Computed values

HZO (HfZrO4) (space group Pc, #7), O_i–O_i, polar orthorhombic phase, Hf and Zr in alternate (001) planes, charge +1, spin 1/2, about C1 symmetry, nucleus: Zr with 7 O at 2.04 to 2.25 Å, 2.18 Å from the atom with the most spin; r2SCAN on HSE06 geometries (remark: this charge is never the stable one; the isotropic part lacks core polarization; in a test radical the isotropic part was over 25% off the all-electron value); ⁹¹Zr anisotropic hyperfine coupling constant b (A∥ = a + 2b): -0.56 MHz
monoclinic ZrO2 (space group P21/c), interstitial H next to interstitial H, charge +1, spin 1/2, about C1 symmetry, nucleus: Zr with 7 O at 2.13 to 2.25 Å and 1 H at 2.39 Å, with the most spin; HSE06 (remark: hardly checked against measurements for such a metal; this charge is never the stable one; the orbital term is left out, and may be large; the isotropic part lacks core polarization); ⁹¹Zr anisotropic hyperfine coupling constant b (A∥ = a + 2b): -10.8 MHz